C₄H₁₀N₂S₄ (P2₁/c), at 8 GPa by vdW-DF3-opt2 -> frequency of the lowest Γ-point optical mode (negative values denote imaginary frequencies) 46.81 1/cm